First-principles data

## monoclinic ZrO2, Ga_Zr–Ga_Zr complex, charge -1, spin 1/2, about C1 symmetry, nucleus: Ga with 6 O at 1.93 to 2.07 Å, part of the defect, 1.98 Å from the atom with the most spin
HSE06 results
remark: this charge is never the stable one
quadrupole coupling eQVzz/h of ⁶⁹Ga: 15.6 MHz
field-gradient asymmetry η: 0.13
net spin on the atom (in its Voronoi cell): -0.008 electrons
net s spin on the atom (in its PAW sphere): -0.004 electrons
net p spin on the atom (in its PAW sphere): -0.006 electrons

## beta-Ga2O3 [#12], Ta_Ga, charge +1, spin 1/2, on the Ga site with 6 O at a mean 2.00 Å, about Cs symmetry, nucleus: Ga with 6 O at 1.91 to 2.08 Å, 3.14 Å from the atom with the most spin, mean of 2 alike
PBEsol on HSE06 geometries results
remark: sensitive to the k-mesh
quadrupole coupling eQVzz/h of ⁶⁹Ga: 7.54 MHz
net spin on the atom (in its Voronoi cell): 0.025 electrons

## GaN, Mn_Ga–H_i complex, charge 0, spin 5/2, about C3v symmetry, nucleus: Ga with 4 N at 1.94 to 1.99 Å, 4.46 Å from the atom with the most spin
PBEsol on HSE06 geometries results
quadrupole coupling eQVzz/h of ⁶⁹Ga: 10.1 MHz
net spin on the atom (in its Voronoi cell): 0.017 electrons